According to HSEsol, the (100) surface plane of Pt₄Sr₂Si₃ (I4̄m2) (thickness t = 6.2 Å) has a theoretical band gap of 0.00 eV.